First-principles data

NiRhF6 [P312], neutral F interstitial, 24-atom cell
functional: DFT (PBEsol)
density of states within about 0.4 eV of the Fermi energy: 0.592 states/eV per atom
spin polarization P close to the Fermi level: -45.01 %
net spin magnetization integrated over the cell: 7.956 Bohr magnetons
largest local magnetic moment (spin contribution): 1.701 Bohr magnetons

Zr3Te2 [I4/mmm]
functional: BEEF-vdW
density of states within about 0.4 eV of the Fermi energy: 0.780 states/eV per atom